Simulation summary

GaN (gallium(III) nitride), W dopant on a Ga site (W_{Ga}), charge +1, spin 1, about C3v symmetry, nucleus: N with 3 Ga at 1.98 Å and 1 W at 2.03 Å, 2.03 Å from the atom with the most spin by PBEsol on HSE06 geometries -> ¹⁴N Fermi contact hyperfine constant -2.55 MHz, nitrogen-14 anisotropic hyperfine parameter (A∥ − a)/2 -0.93 MHz, ¹⁴N NQCC -0.30 MHz, atomic spin population (Voronoi partitioning) 0.096 electrons
Si2N2O (space group Cmc21), Sc on Si's site, charge +1, spin 1, about C1 symmetry, nucleus: N with 2 Si at 1.75 to 1.76 Å and 1 Sc at 2.17 Å, with the most spin by r2SCAN on HSE06 geometries (remark: in a test radical the isotropic part was over 25% off the all-electron value) -> ¹⁴N Fermi contact hyperfine constant 21.9 MHz, nitrogen-14 anisotropic hyperfine parameter (A∥ − a)/2 16.8 MHz
beta-silicon nitride, Os dopant on a Si site (Os_{Si}), charge +2, spin 1, about Cs symmetry, nucleus: N with 2 Si at 1.76 to 1.79 Å and 1 Os at 1.86 Å, 1.86 Å from the atom with the most spin, mean of 2 alike by hybrid DFT (HSE06) (remark: the ground state is unsure) -> ¹⁴N Fermi contact hyperfine constant 2.18 MHz, nitrogen-14 anisotropic hyperfine parameter (A∥ − a)/2 4.86 MHz, atomic spin population (Voronoi partitioning) 0.214 electrons, s-projected spin magnetization within the atom's PAW sphere 0.004 electrons, site-projected net spin of p character (PAW sphere) 0.133 electrons
AlN (aluminum nitride), Ge-Hf pair (Ge_{Al}–Hf_{Al}), charge -1, spin 1/2, about Cs symmetry, nucleus: N with 4 Al at 1.89 to 1.91 Å, 3.5 Å from the atom with the most spin, mean of 2 alike by r2SCAN on HSE06 geometries (remark: in a test radical the isotropic part was over 25% off the all-electron value) -> ¹⁴N Fermi contact hyperfine constant 6.77 MHz, nitrogen-14 anisotropic hyperfine parameter (A∥ − a)/2 0.63 MHz
BN (space group F-43m), Mg on B's site next to a vacancy of N, charge +1, spin 1/2, about C3v symmetry, nucleus: N with 4 B at 1.48 to 1.61 Å, 1.48 Å from the atom with the most spin, mean of 3 alike by PBEsol on HSE06 geometries -> ¹⁴N Fermi contact hyperfine constant -0.34 MHz, nitrogen-14 anisotropic hyperfine parameter (A∥ − a)/2 1.39 MHz, ¹⁴N NQCC -0.48 MHz, atomic spin population (Voronoi partitioning) 0.021 electrons
hafnon (hafnium orthosilicate), N-N pair (N_{O}–N_{O}), charge -1, spin 1/2, about C1 symmetry, nucleus: N with 1 Si at 1.65 Å and 2 Hf at 2.03 to 2.19 Å, part of the defect, 2.74 Å from the atom with the most spin by hybrid DFT (HSE06) (remark: this charge is never the stable one) -> ¹⁴N Fermi contact hyperfine constant 11.8 MHz, nitrogen-14 anisotropic hyperfine parameter (A∥ − a)/2 7.65 MHz, ¹⁴N NQCC 1.17 MHz, η_Q 0.55, atomic spin population (Voronoi partitioning) 0.148 electrons, s-projected spin magnetization within the atom's PAW sphere 0.006 electrons
argutite (germanium oxide), N-N pair (N_{O}–N_{O}), charge -1, spin 1/2, about C1 symmetry, nucleus: N with 3 Ge at 1.82 to 1.83 Å, part of the defect, 2.7 Å from the atom with the most spin by r2SCAN on HSE06 geometries (remark: in a test radical the isotropic part was over 25% off the all-electron value) -> ¹⁴N Fermi contact hyperfine constant 11.9 MHz, nitrogen-14 anisotropic hyperfine parameter (A∥ − a)/2 6.69 MHz
InGaZnO4 (space group P2/m), N on O's site next to W on In's site, Ga and Zn ordered in rows, charge +1, spin 1/2, on the In site with 6 O at a mean 2.19 Å and the O site with 1 Ga and 3 In at a mean 2.15 Å, about Cs symmetry, nucleus: N with 1 W at 1.80 Å, 1 Ga at 2.04 Å and 2 In at 2.37 Å, part of the defect, 1.8 Å from the atom with the most spin by PBEsol on HSE06 geometries (remark: sensitive to the k-mesh) -> ¹⁴N Fermi contact hyperfine constant 0.12 MHz, nitrogen-14 anisotropic hyperfine parameter (A∥ − a)/2 1.02 MHz, ¹⁴N NQCC -2.04 MHz, atomic spin population (Voronoi partitioning) -0.018 electrons
GaAs (gallium(III) arsenide), N-Se pair (N_{As}–Se_{As}), charge 0, spin 1/2, about Cs symmetry, nucleus: N with 4 Ga at 2.04 to 2.07 Å, part of the defect, 2.04 Å from the atom with the most spin by hybrid DFT (HSE06) (remark: this charge is never the stable one; the cell is far too small for this state) -> ¹⁴N Fermi contact hyperfine constant 154 MHz, nitrogen-14 anisotropic hyperfine parameter (A∥ − a)/2 0.43 MHz, ¹⁴N NQCC -0.14 MHz, η_Q 0.72, atomic spin population (Voronoi partitioning) 0.065 electrons, s-projected spin magnetization within the atom's PAW sphere 0.046 electrons
rutile stannic oxide (space group P4₂/mnm), N-Zn pair (N_{O}–Zn_{Sn}), charge +2, spin 1/2, about C1 symmetry, nucleus: N with 2 O at 1.35 to 1.36 Å and 1 Zn at 2.17 Å, part of the defect and with the most spin by PBEsol on HSE06 geometries -> ¹⁴N Fermi contact hyperfine constant 22.6 MHz, nitrogen-14 anisotropic hyperfine parameter (A∥ − a)/2 33.5 MHz, ¹⁴N NQCC 4.89 MHz, atomic spin population (Voronoi partitioning) 0.544 electrons
cubic diamond (carbon), Mg-N pair (Mg_{C}–N_{C}), charge 0, spin 1/2, about Cs symmetry, nucleus: N with 3 C at 1.48 Å and 1 Mg at 1.80 Å, part of the defect, 3.04 Å from the atom with the most spin by DD-PBE0 on HSE06 geometries -> ¹⁴N Fermi contact hyperfine constant -1.48 MHz, nitrogen-14 anisotropic hyperfine parameter (A∥ − a)/2 0.13 MHz, ¹⁴N NQCC -7.08 MHz, atomic spin population (Voronoi partitioning) 0.000 electrons
HfO2 (space group Pca21), N on O's site next to Sc on Hf's site, charge +1, spin 1/2, on the O site with 3 Hf at a mean 2.10 Å, about C1 symmetry, nucleus: N with 1 O at 1.39 Å, 1 Sc at 2.08 Å and 1 Hf at 2.19 Å, part of the defect and with the most spin by hybrid DFT (HSE06) (remark: the electron may be partly the host's own) -> ¹⁴N Fermi contact hyperfine constant 29.5 MHz, nitrogen-14 anisotropic hyperfine parameter (A∥ − a)/2 40.0 MHz, ¹⁴N NQCC -7.39 MHz, η_Q 0.49, atomic spin population (Voronoi partitioning) 0.780 electrons, s-projected spin magnetization within the atom's PAW sphere 0.020 electrons
ordered Hf₀.₅Zr₀.₅O₂ (space group Pc), Al-N pair (Al_{Hf}–N_{O}), polar orthorhombic phase, Hf and Zr in alternate (001) planes, charge +3, spin 1/2, on the O site with 2 Hf and 1 Zr at a mean 2.11 Å, about C1 symmetry, nucleus: N with 2 O at 1.32 to 1.34 Å and 1 Al at 1.94 Å, part of the defect and with the most spin by DD-PBE0 on HSE06 geometries -> ¹⁴N Fermi contact hyperfine constant 40.7 MHz, nitrogen-14 anisotropic hyperfine parameter (A∥ − a)/2 34.7 MHz, ¹⁴N NQCC 4.80 MHz, atomic spin population (Voronoi partitioning) 0.568 electrons